When the thermal ALD cycle for NiAl on the Al-terminated (100) face of NiAl (first half-cycle Ni(Me-amd)2, second half-cycle AlH(CH3)2) (doses: 10 Pa for 2 s then 100 Pa for 10 s, with 5 s purges, Me-amd: N,N'-dimethylacetamidinate) is calculated with a mean-field microkinetic model on rev-vdW-DF2 (worse than guessing on published processes) (remark: this model missed its lab check; growth from the precursor alone may be false; the precursor already loosens a ligand as it lands; the model has no sink for the precursor's carbon, so any that stays limits growth; saturation is unsure, as dense layers rebuild the surface; by-products leave only because the model's crowding weakens their binding; unlimited, CVD-like growth from an endless supply of gas, off the film's composition, with solid C favoured; the co-reactant alone keeps depositing its own metal; not yet steady), the net Al growth per cycle (100 °C) is 680 atoms/nm² and the net Ni growth per cycle (100 °C) is 6.0 atoms/nm².

We ran a mean-field microkinetic model on r²SCAN+rVV10//rev-vdW-DF2 (worse than guessing on published processes) on thermal ALD of ZrAl3 on Al-terminated D023-ZrAl3(110) from Zr(N(CH3)2)4, then AlH3(N(CH3)3) (doses: 10 Pa for 2 s then 100 Pa for 10 s, with 5 s purges) (remark: this model missed its lab check; growth from the precursor alone may be false; the model has no sink for the precursor's carbon, so any that stays limits growth; some by-products' volatility is assumed; saturation is unsure, as dense layers rebuild the surface; the cycles deposit an excess of the co-reactant's metal, off the film's composition, with solid AlN favoured; the co-reactant alone keeps depositing its own metal) and found that its net Al growth per cycle (200 °C) is 140000 atoms/nm² and its net Zr growth per cycle (200 °C) is 0.27 atoms/nm².

When thermal ALD of Ni2Al3 on Al-terminated Ni2Al3(10-11) from Ni(tmeda)Cl2, then AlCl3, then H2 (doses: 10 Pa for 2 s then 100 Pa for 10 s then 100 Pa for 10 s, with 5 s purges, tmeda: tetramethylethylenediamine) is calculated with a mean-field microkinetic model on r²SCAN+rVV10//rev-vdW-DF2 (worse than guessing on published processes) (remark: this model missed its lab check; the precursor already loosens a ligand as it lands; the model has no sink for the precursor's carbon, so any that stays limits growth; the precursor may be bound too weakly, as this method favours another spin; no growth of Ni2Al3; that may be false, as this functional puts deposition too far uphill; not yet steady), the net Al growth per cycle (300 °C) is -0.0053 atoms/nm² and the net Ni growth per cycle (300 °C) is 0.00 atoms/nm².